First-principles data

r2SCAN gives an aluminum-for-silicon substitution paired with a carbon-for-oxygen substitution (Al_Si–C_O) in α-quartz silica (charge +1, C1 symmetry, local vibrational mode: the only one, mainly a stretch of O-C) (remark: its lab check passed, but had no case like this) a harmonic isotopic shift Δν relative to ¹²C on ¹³C labeling of the defect's C atom of -32.9 cm⁻¹ and a ¹⁶O → ¹⁸O isotope shift of the harmonic frequency for an O atom 1.29 Å from the defect C atom of -31.3 cm⁻¹.
r2SCAN predicts that a magnesium-for-silicon substitution paired with a magnesium-for-silicon substitution (Mg_Si–Mg_Si) in 4H-silicon carbide (4H polytype, charge -1, C1 but nearly Cs symmetry, local vibrational mode: the highest of 3, mostly of atoms other than the defect's Mg, in a phonon gap) (remark: its lab check passed, but had no case like this; the ground state's spin is unsure; a nearby empty level may soften the modes too much) has a ²⁴Mg → ²⁶Mg isotope shift of the harmonic frequency (defect Mg atom substituted) of -1.3 cm⁻¹ and a Δν_harm (¹²C→¹³C, one C at 2.06 Å from defect Mg) of -17.5 cm⁻¹.
r2SCAN predicts that a carbon-for-oxygen substitution paired with an oxygen monovacancy (C_O–V_O) in monoclinic hafnium oxide [P2₁/c, No. 14] (charge +4, at a 4-fold site of O and a 3-fold site of O, C1 symmetry, local vibrational mode: the only one) (remark: its lab check passed, but had no case like this) has a harmonic isotopic shift Δν relative to ¹²C on ¹³C labeling of the defect's C atom of -27.4 cm⁻¹.
r2SCAN predicts that a tellurium substitutional paired with a fluorine interstitial defect (Te_Si–Fᵢ) in silicon-I (charge +1, C3v symmetry, local vibrational mode: the only one, mainly a stretch of Si-F) has an isotopic shift Δν in the harmonic approximation (³⁰Si relative to ²⁸Si at a site 1.70 Å from the F of the defect) of -7.0 cm⁻¹.
r2SCAN gives N on Ga's site in wurtzite GaN [P63mc] (charge +2, Cs symmetry, local vibrational mode: the 3rd highest of 7) a harmonic ¹⁴N → ¹⁵N isotope shift for the defect N atom of -4.3 cm⁻¹.
r2SCAN gives a hafnium-for-aluminum substitution paired with the oxygen self-interstitial (Hf_Al–Oᵢ) in α-alumina [R-3c, No. 167] (charge +1, C1 symmetry, local vibrational mode: the highest of 2, mainly a stretch of O-O) (remark: its lab check passed, but had no case like this) a harmonic ¹⁶O → ¹⁸O isotope shift for the defect O atom of -32.7 cm⁻¹ and a harmonic ¹⁶O → ¹⁸O isotope shift for an O atom 1.42 Å from the defect O atom of -23.6 cm⁻¹.
r2SCAN predicts that a carbon-for-silicon substitution paired with a titanium-for-silicon substitution (C_Si–Ti_Si) in beta-silicon nitride [P6₃/m, No. 176] (charge -2, C1 symmetry, local vibrational mode: the 2nd highest of 2 found about its light atoms, in a phonon gap) (remark: its lab check passed, but had no case like this; the ground state's spin is unsure; the defect has a further local mode, which wasn't calculated; further local modes may be missing; may lie within the host's longitudinal optical band) has a harmonic isotopic shift Δν relative to ¹²C on ¹³C labeling of the defect's C atom of -11.2 cm⁻¹.
r2SCAN gives a carbon-for-oxygen substitution paired with a nitrogen-for-oxygen substitution (C_O–N_O) in β-gallium oxide [C2/m, No. 12] (charge +3, at a 3-fold site of O, C1 symmetry, local vibrational mode: the 2nd highest of 2, mainly a stretch of O-C) (remark: its lab check passed, but had no case like this; the structure may be metastable in r2SCAN) a harmonic ¹⁴N → ¹⁵N isotope shift for the defect N atom of -1.1 cm⁻¹, a harmonic isotopic shift Δν relative to ¹²C on ¹³C labeling of the defect's C atom of -26.2 cm⁻¹ and a ¹⁶O → ¹⁸O isotope shift of the harmonic frequency for an O atom 1.37 Å from the defect C atom of -16.0 cm⁻¹.